First-principles data

1. single gas-phase pair of neutral Re and Hg atoms, lowest potential curve found, separated-atom asymptote set to zero: scalar-relativistic MP2 (remark: not checked against measurements; lacks spin-orbit coupling, which matters here; less sure, as one determinant describes the pair poorly) interaction energy (1.6 Å apart) 28.16 eV, interaction energy (1.8 Å apart) 13.26 eV